First-principles data

| Formula | System | Theory | Remark | Result |
|---|---|---|---|---|
| gaseous RuMeCl3 | name: trichloro(methyl)ruthenium | ωB97M-V//ωB97X-D3(BJ) | not checked against measurements; a ground state's spin is unsure | vertical ionisation energy (VIE) 9.34 eV; adiabatic ionization energy 9.23 eV; vertical first electron affinity 2.58 eV; adiabatic EA 3.38 eV; anion vertical detachment energy 3.62 eV |
| gaseous Al(SiH3)Cl | name: chloro(silyl)aluminium | B2GP-PLYP-D3(BJ)//ωB97X-D3(BJ) | not checked against measurements | vertical ionisation energy (VIE) 7.60 eV; adiabatic ionization energy 6.74 eV; vertical first electron affinity 1.30 eV; adiabatic EA 1.77 eV; anion vertical detachment energy 2.14 eV |
| gaseous NiCl2(cod) | name: dichloro(1,5-cyclooctadiene)nickel | r²SCAN-D4//ωB97X-D3(BJ) | not checked against measurements | vertical ionisation energy (VIE) 8.42 eV; IE_ad (rearranged cation structure) 8.01 eV; vertical first electron affinity 1.78 eV; adiabatic EA 2.40 eV |
| gaseous Ru(O)H | name: hydridooxoruthenium | CCSD(T)//ωB97X-D3(BJ) | not checked against measurements | vertical ionisation energy (VIE) 8.99 eV; vertical first electron affinity 1.40 eV |
| gaseous MeCp | name: methylcyclopentadienyl radical | ωB97M-V//ωB97X-D3(BJ) | not checked against measurements; spin-contaminated | vertical ionisation energy (VIE) 7.96 eV |
| gaseous H2CS | name: thioformaldehyde | ωB97M-V//ωB97X-D3(BJ) | - | vertical ionisation energy (VIE) 9.30 eV; adiabatic ionization energy 9.26 eV |
| gaseous ZrMeCl2 | name: dichloro(methyl)zirconium | ωB97M-V//ωB97X-D3(BJ) | not checked against measurements | vertical ionisation energy (VIE) 7.63 eV; adiabatic ionization energy 7.32 eV; vertical first electron affinity 1.00 eV |
| gaseous Al(iBu)2 | name: diisobutylaluminium | PBE0-D3(BJ)//ωB97X-D3(BJ) | not checked against measurements | vertical ionisation energy (VIE) 6.62 eV; vertical first electron affinity 0.53 eV; adiabatic EA 0.96 eV; anion vertical detachment energy 1.21 eV |
| gaseous GaMeCl2 | name: dichloro(methyl)gallium | r²SCAN-D4//ωB97X-D3(BJ) | this method's mean absolute error is over its lab check's limit | vertical ionisation energy (VIE) 10.55 eV |
| gaseous GaF(OH) | name: fluoro(hydroxo)gallium | r²SCAN-D4//ωB97X-D3(BJ) | not checked against measurements | vertical ionisation energy (VIE) 9.66 eV; adiabatic ionization energy 8.61 eV; vertical first electron affinity 1.85 eV; adiabatic EA 2.36 eV; anion vertical detachment energy 2.81 eV |
| gaseous GeO2 | name: germanium dioxide | CCSD(T)//ωB97X-D3(BJ) | - | vertical ionisation energy (VIE) 12.04 eV |
| gaseous P(OH)3 | name: trihydroxyphosphine | ωB97M-V//ωB97X-D3(BJ) | not checked against measurements | vertical ionisation energy (VIE) 9.92 eV; adiabatic ionization energy 8.90 eV; EA_ad (anion is a loosely bound fragment complex) 0.03 eV; VDE of the anion (dissociated into weakly bound fragments) 0.97 eV |